[PBEsol] rhombohedral elemental bismuth (remark: doubtful): N(E) within ~0.4 eV of EF = 0.196 states/eV per atom
[PBE] C2SiTi in P3m1, N at the C position (N_C) (site 6 of 6), on 1 of 18 sublattice sites (remark: doubtful): net magnetic moment of the simulation cell (spin only) = 0.000 μ_B, largest local spin magnetic moment μ_spin = 0.000 μ_B